formula	system	theory	remark	result
a-SiO2 (1.4 free OH nm⁻²)	etch step (*O)3Si(OH) + HF(g) + HF(g) → (*O)2SiF(OH) + *OH + HF(g) (HF breaking the Si-O back bond, with a second HF as the proton's relay), at the Si that starts bonded to O at 1.62, O at 1.64, O at 1.64 and O at 1.66 Å, whose 1.66 Å bond breaks, 1.45 nm² cell	HSE06-D3(BJ)//r2SCAN+rVV10 with a ωB97M-V cluster correction	not checked against measurements; one patch of a glass that a learned potential made; one site of one small amorphous model; other bonds change too; the surface is metastable, as it has a lower form	energy of reaction for infinitely separated reactants and products -2.16 eV; energy of the adsorbed products relative to the separated reactants -2.72 eV; E_des of the gaseous product 0.56 eV
the reaction SiH4* → SiH3* + H* on Si-terminated CoSi2(111) precovered with 16.1 Si per nm²	1.12 nm² cell	r2SCAN+rVV10//rev-vdW-DF2	not checked against measurements	ΔE of reaction with adsorbates at infinite separation -1.14 eV
amorphous Al2O3 with 7.2 OH/nm²	reaction WF6 → WF5* + F* at a full inhibitor layer of bis(dimethylamino)dimethylsilane (bound by SiMe2(NMe2)2 + H* → SiC4H12N* + C2H7N; 1.8 per nm²), less one molecule per cell,, 1.11 nm² cell	rev-vdW-DF2//r2SCAN+rVV10	not checked against measurements; one patch of a glass that a learned potential made; other bonds change too; the slab has a lower form	final-state energy with products adsorbed, relative to reactants at infinite separation -1.70 eV
CC(C)O* → CCO* + C* on Mo(321)	-	rev-vdW-DF2	not checked against measurements	ΔE of reaction with adsorbates at infinite separation -0.25 eV
the reaction NH* + O* → OH* + N* on Ru(10-15)	-	RPBE//rev-vdW-DF2	not checked against measurements	ΔE of reaction with adsorbates at infinite separation 0.09 eV
amorphous TiO2 with 4.1 OH/nm²	reaction O-H* + MoCl5 → O-MoCl4* + HCl at a full inhibitor layer of ethanol (bound by EtOH + OH* → C2H5O* + H2O; 4.1 per nm²), less one molecule per cell,, 1.46 nm² cell	HSE06-D3(BJ)//r2SCAN+rVV10	not checked against measurements; one patch of a glass that a learned potential made; other bonds change too	reaction energy including product desorption, relative to the separated reactants -0.19 eV
organosilicate glass (SiCOH) with 25% of the bridging O atoms replaced by CH2 (Si32C16O48H32 supercell)	reaction Si-C + HF → Si-F + H-C of one molecule with one Si-C bond, at one 1.86 Å bond picked for a low transition state, with the attacked Si bonded to 2 O and 2 C, and the leaving C to 2 H and 2 Si at angles of 105°, 106° and 126° to the bond	r2SCAN on r2SCAN+rVV10 geometries	the same calculation in r2SCAN+rVV10 missed its lab check on reaction energies; the glass is a bond-switching model	reaction energy ΔE referenced to the isolated molecule and the bare glass, negative if favorable -1.35 eV
Mo(cyclo[CCHCHCHCH])* dissociation on Si-terminated Mo3Si(110) (forming Mo* + cyclo[CCHCHCHCH]*)	-	r2SCAN+rVV10//rev-vdW-DF2	this method puts whole depositions too far uphill	ΔE of reaction with adsorbates at infinite separation 1.78 eV
*CH3OH → *CH2OH + *H on NiSi2(111) (Si-terminated)	-	rev-vdW-DF2	not checked against measurements	ΔE of reaction with adsorbates at infinite separation -0.16 eV
CH2CHCH2(a) → CH2CHCH(a) + H(a) on the Co(0001) facet	-	RPBE//rev-vdW-DF2	not checked against measurements	ΔE of reaction with adsorbates at infinite separation 0.08 eV
decomposition of adsorbed Ta(NH3)Cl5 to adsorbed Ta(NH2)Cl5 and adsorbed H on the nitrogen-terminated (10-11) face of ε-TaN	-	RPBE//rev-vdW-DF2	this method puts whole depositions too far uphill	ΔE of reaction with adsorbates at infinite separation 0.09 eV
otherwise uncovered (2×1) Si(001) with SB steps in the rebonded configuration	reaction Br* + H* → HBr(g) (recombinative desorption) at two neighbouring rebonded atoms at a step's foot (Ge-Br and Ge-H), 4.73 nm² cell	HSE06-D3(BJ)//r2SCAN+rVV10	not checked against measurements; a structure isn't fully relaxed; the steps were kept buckled, though a level form with spins is lower in some methods	ΔE_rxn (separated products) 2.31 eV
formation of Mo(NH2)(HI)* from Mo(NH3)I* on the Mo/N-terminated (001) surface of β-Mo2N	-	RPBE//rev-vdW-DF2	this method puts whole depositions too far uphill	ΔE of reaction with adsorbates at infinite separation 1.43 eV
the reaction TiH(NH)* → Ti(NH)* + H* on N/Ti-terminated TiN(100)	-	rev-vdW-DF2	this method puts whole depositions too far uphill	ΔE of reaction with adsorbates at infinite separation 1.18 eV
the reaction cyclo[C(CH2CH3)CH2CH2CHCH]* → EtCpH* + H* on Rh(111)	EtCpH: 1-ethylcyclopentadiene	RPBE//rev-vdW-DF2	not checked against measurements	ΔE of reaction with adsorbates at infinite separation -0.27 eV
amorphous Si4O5N2 network	reaction Si-N + HF → Si-F + H-N of one molecule with one Si-N bond, at one 1.62 Å bond picked for a low transition state, with the attacked Si bonded to 4 N, and the leaving N to 2 Si at an angle of 142° to the bond	r2SCAN on r2SCAN+rVV10 geometries	the same calculation in r2SCAN+rVV10 missed its lab check on reaction energies; a learned potential made the glass; the attacked bond doesn't fully break	reaction energy ΔE referenced to the isolated molecule and the bare glass, negative if favorable -1.49 eV
reaction Ir(EtCp)(chd)* + O* → Ir(chd)* + cyclo[C(CH2CH3)(O)CHCHCHCH]* on Ir(111)	chd: 1,3-cyclohexadiene	RPBE//rev-vdW-DF2	this method puts whole depositions too far uphill	ΔE of reaction with adsorbates at infinite separation -2.02 eV
the reaction Ni(iPr-amd)2* → Ni(CH3CH(CH2)NC(CH3)NCH(CH3)CH3)(iPr-amd)* + H* on Al/Ni-terminated NiAl(110)	iPr-amd: N,N'-diisopropylacetamidinate	r2SCAN+rVV10//rev-vdW-DF2	this method puts whole depositions too far uphill	ΔE of reaction with adsorbates at infinite separation -0.94 eV
amorphous Ta2O5 with 4.7 OH per nm²	reaction C4H12NSi* + H2O → C4H13NOSi + H* at a full inhibitor layer of bis(dimethylamino)dimethylsilane (bound by SiMe2(NMe2)2 + H* → SiC4H12N* + C2H7N; 3.1 per nm²), 1.27 nm² cell	optB88-vdW//r2SCAN+rVV10	r2SCAN+rVV10 missed its lab check on layers' densities and losses; one patch of a glass that a learned potential made; the slab has a lower form	final-state energy with products adsorbed, relative to reactants at infinite separation -0.42 eV; reaction energy including product desorption, relative to the separated reactants 0.84 eV; ΔE_des (gaseous product) 1.26 eV
dissociation of adsorbed CH3CH(CH3)O into adsorbed CH3C(CH3)O and an adsorbed H atom on Al-terminated γ-TiAl(110)	-	rev-vdW-DF2	not checked against measurements	ΔE of reaction with adsorbates at infinite separation 0.10 eV
the reaction CH3C* → CH2C* + H* on Si-terminated IrSi(011) (axes b < a < c)	-	RPBE//rev-vdW-DF2	not checked against measurements	ΔE of reaction with adsorbates at infinite separation 0.14 eV
otherwise H-covered GaN(0001), with one Si atom in the nearest like top site that isn't bonded to the site	reaction CH3* + H* → CH4(g) (recombinative desorption) at two neighbouring top atoms (Ga-CH3 and Ga-H), H on three top atoms in four, 1.05 nm² cell	HSE06-D3(BJ)//r2SCAN+rVV10	not checked against measurements; its electronic state is in doubt	ΔE_rxn (separated products) 2.11 eV
the reaction cyclo[CH2CH2CH2CH2CH2CH]* → cyclo[CH2CH2CH2CH2CHCH]* + H* on W(110)	-	optB88-vdW//rev-vdW-DF2	not checked against measurements	ΔE of reaction with adsorbates at infinite separation -0.68 eV
amorphous WO3 with 4.1 OH per nm² (a model of tungsten's native oxide)	reaction O-H* + Hf(MeCp)2Me(OMe) → O-Hf(MeCp)2(OMe)* + CH4 (Hf(MeCp)2Me(OMe) = methoxo(methyl)bis(methylcyclopentadienyl)hafnium), 1.46 nm² cell	optB88-vdW//r2SCAN+rVV10	not checked against measurements; one patch of a glass that a learned potential made	final-state energy with products adsorbed, relative to reactants at infinite separation -3.50 eV; reaction energy including product desorption, relative to the separated reactants -3.19 eV; ΔE_des (gaseous product) 0.32 eV